Computed values

Formula	Symmetry	System	Theory	Remark	Result
InAlS₃	#148	-	WC	-	formation energy -0.88 eV/atom
spinel Y₂CdS₄	-	+3% biaxial strain in the (001) plane	PET-OMat-S (machine-learned potential)	-	volume 26.3 Å³/atom
WMoTe4	-	sheet, +3% uniaxial strain along a shortest lattice vector	DFT (PBE)	doubtful: the k-points may have missed a band edge, or a crossing of bands	hole mass (harmonic mean over directions) 0.525 m_e
B2 NiGa	Pm-3m	-3% biaxial strain in the (110) plane, other dimensions held	DFT (PBEsol)	-	lowest optical phonon at the zone centre (negative if imaginary) 227.8 cm⁻¹
TaRuCoAl	#99	+1.5% biaxial strain in the (001) plane	DFT (PBEsol)	-	volume 13.9 Å³/atom
Al₃B₅N₄P₄	#8	-	LAK	doubtful: it includes the strain energy of another functional's geometry	formation energy -0.36 eV/atom
Fe2PtNi	Pmmm	+1.6% biaxial strain in the (010) plane, other dimensions held	DFT (PBEsol)	-	magnetic moment 1.62 μB/atom
Sr₂HfTiO₆	#38	-1.5% uniaxial strain along [010]	DFT (PBEsol)	-	electron effective mass 2.11 m_e
Sb₄OSe₄Te	#8	-1% biaxial strain in the (100) plane	PBE+D3(BJ)	-	longest distance from Te to its first shell of neighbours 3.455 Å; strain normal to the (100) plane 0.900 %
pseudocubic cadmium indium selenide	-	+1% biaxial strain in the (001) plane, other dimensions held	MACE-MPA-0 (machine-learned potential)	-	energy relative to the unstrained cell 1.249 meV/atom; mean in-plane stress, positive in tension 0.640 GPa
MoTeSe	#160	-	optB88-vdW	-	volume 24.1 Å³/atom
Ag2Tl2AsCl	Pmn21	+2% uniaxial strain along [001]	PET-MAD-S 1.6 (machine-learned potential)	-	energy relative to the unstrained cell 0.834 meV/atom; uniaxial stress, positive in tension 0.494 GPa